Calculations on Cu₂CdGeSe₃Te (space group Cm) with DFT (r2SCAN) yield a minimum first-shell distance around Se of 2.410 Å and a longest Se–neighbour distance in the first coordination sphere of 2.683 Å.

Calculations on AlBiSe (space group P2₁/m) with r²SCAN+D3(BJ) yield a minimum first-shell distance around Se of 2.450 Å and a longest Se–neighbour distance in the first coordination sphere of 2.482 Å.

Calculations on NaLiZrSe₃ (space group C2/m) with hybrid DFT (HSE06) yield a minimum first-shell distance around Se of 2.686 Å and a longest Se–neighbour distance in the first coordination sphere of 2.957 Å.

Calculations on PtSSe (space group C2/m) with r²SCAN+D3(BJ) yield a minimum first-shell distance around Se of 2.499 Å and a longest Se–neighbour distance in the first coordination sphere of 2.509 Å.

Calculations on TiSn₂Se₆ (space group C2/m) with r²SCAN+D3(BJ) yield a minimum first-shell distance around Se of 2.591 Å and a longest Se–neighbour distance in the first coordination sphere of 2.744 Å.

With r²SCAN+rVV10, we obtain for Ca₃Tl₃SeS₂Cl₃ (space group Cm) a minimum first-shell distance around Se of 2.910 Å and a longest Se–neighbour distance in the first coordination sphere of 3.041 Å.

Calculations on Se₂S (space group C2) with HSE06+D3 yield a minimum first-shell distance around Se of 2.201 Å and a longest Se–neighbour distance in the first coordination sphere of 2.347 Å.

With r²SCAN+D3(BJ), we obtain for ordered HgTeSe₁.₅S₀.₅ (space group Cm) a minimum first-shell distance around Se of 2.516 Å and a longest Se–neighbour distance in the first coordination sphere of 2.808 Å.